{"compound": "osmium tetroxide", "space_group": "I-42m", "method": "r²SCAN+rVV10", "principal component of the electric field gradient at the oxygen site [×10²¹ V/m²]": 4.50, "ηQ(O)": 0.01, "absolute value of the nuclear quadrupole coupling constant of oxygen [MHz]": 2.79, "highest-frequency O NQR line [MHz]": 0.836}